We ran a learned potential, quasi-harmonic to first order, on a structure that the potential relaxed and DFT didn't on tetragonal Al<sub>3</sub>Ta<sub>4</sub>Ti (space group I4/mcm) and found that its direction-averaged linear CTE at 300 K (MLIP) is 7.1 ×10⁻⁶ K⁻¹, its MLIP-predicted mean CLTE, 300 K to 1000 K is 7.5 ×10⁻⁶ K⁻¹, its Grüneisen γ (300 K, ML potential) is 1.59, its constant-volume temperature derivative of pressure at 300 K from a machine-learned force field is 3.55 MPa/K, its lattice thermal expansion coefficient (1/a)(da/dT) at 300 K with an ML potential is 5.8 ×10⁻⁶ K⁻¹ and its b-axis CTE at 300 K (ML potential) is 5.8 ×10⁻⁶ K⁻¹.
We ran a learned potential, quasi-harmonic to first order, on a structure that the potential relaxed and DFT didn't on cubic NiS<sub>2</sub> (space group Fd-3m) and found that its direction-averaged linear CTE at 300 K (MLIP) is 5.6 ×10⁻⁶ K⁻¹, its MLIP-predicted mean CLTE, 300 K to 1000 K is 6.3 ×10⁻⁶ K⁻¹, its Grüneisen γ (300 K, ML potential) is 0.48, its constant-volume temperature derivative of pressure at 300 K from a machine-learned force field is 1.03 MPa/K, its lattice thermal expansion coefficient (1/a)(da/dT) at 300 K with an ML potential is 5.6 ×10⁻⁶ K⁻¹ and its b-axis CTE at 300 K (ML potential) is 5.6 ×10⁻⁶ K⁻¹.